[ωB97M(2)//PBE0-D3(BJ)] the gas-phase reaction AlH2(CH3) → Al(CH3) + H2 (remark: the same calculation in ωB97M-V missed its lab check): enthalpy change for the reaction at 298 K = 114.7 kJ/mol
[transition-state theory with Eckart tunneling on r²SCAN-D4//ωB97X-D3(BJ)] gas-phase formation of MoO2ClI and HI from MoO2I2 and HCl by protonolysis (remark: the same calculation in ωB97M-V missed its lab check on rates): log₁₀ of the second-order rate constant (cm³ molecule⁻¹ s⁻¹) in the infinite-pressure limit at 100 °C = -20.1, log₁₀ of the second-order rate constant (cm³ molecule⁻¹ s⁻¹) in the infinite-pressure limit at 200 °C = -18.7, log₁₀ of the second-order rate constant (cm³ molecule⁻¹ s⁻¹) in the infinite-pressure limit at 300 °C = -17.7, log₁₀ of the second-order rate constant (cm³ molecule⁻¹ s⁻¹) in the infinite-pressure limit at 400 °C = -16.9